First-principles data

At the r2SCAN+rVV10 on r2SCAN geometries level, the recoil ejection of F from the surface of Si(111), with one H on each top Si atom, then modified (added HF: 0.9 per nm²) (kick along the outward normal to the F atom, which has 1 F-Si bond to the surface and is outermost, 1.15 nm² cell at 0 K) (remark: the same calculation in r2SCAN missed its lab check on differences between elements' cohesive energies) shows an energy cost of removing a neutral fluorine atom with all atomic positions fixed of 5.87 eV.